Computed values

We ran HSE06 on indium-site molybdenum (Mo(In)) in tetragonal ordered In0.5Al0.5P in P-4m2 and found that its nearest-neighbour Mo–P distance, charge state +1 is 2.39 Å, its Mo off-site displacement, q = +1 is 0.02 Å, its nearest-neighbour Mo–P distance, charge state 0 is 2.43 Å, its Mo off-site displacement, q = 0 is 0.03 Å, its nearest-neighbour Mo–P distance, charge state -1 is 2.36 Å and its Mo off-site displacement, q = -1 is 0.01 Å.